Simulation summary

According to r²SCAN, Cu<sub>2</sub>CdGeTeS<sub>3</sub> [No. 8] (300 K) has a Λ<sub>median</sub> of heat-carrying phonons of 130 nm, a median speed of heat-carrying phonons of 2.2 km s⁻¹ and a median τ of heat-carrying phonons of 42 ps. At the r²SCAN+rVV10 level, EuI<sub>2</sub> [No. 61] (300 K) shows a Λ<sub>median</sub> of heat-carrying phonons of 12 nm, a median speed of heat-carrying phonons of 1.2 km s⁻¹ and a median τ of heat-carrying phonons of 9.2 ps. At the r²SCAN level, CdBeSe<sub>2</sub> [No. 26] (300 K) shows a Λ<sub>median</sub> of heat-carrying phonons of 140 nm, a median speed of heat-carrying phonons of 2.0 km s⁻¹ and a median τ of heat-carrying phonons of 66 ps. According to r²SCAN+rVV10, TlDySe2 [R-3m] (at 600 K) has a Λ<sub>median</sub> of heat-carrying phonons of 4.0 nm, a median speed of heat-carrying phonons of 1.6 km s⁻¹ and a median τ of heat-carrying phonons of 2.8 ps.